First-principles data

## YAlO3 in Imma, no. 74, -3% uniaxial strain along [100], other dimensions held
PBEsol results
remark: without LO-TO splitting
maximum zone-center phonon frequency (no LO-TO splitting): 799 cm^-1

## Sc4O in Pm-3m, no. 221
HSE06 results
remark: without LO-TO splitting
maximum zone-center phonon frequency (no LO-TO splitting): 296 cm^-1